Crystal, Symmetry, Case, Theory, "Calculated direct gap E_g,dir [eV]"
BiCa₂InS₅, Cmc2₁, at a pressure of 2 GPa, HSE, 2.805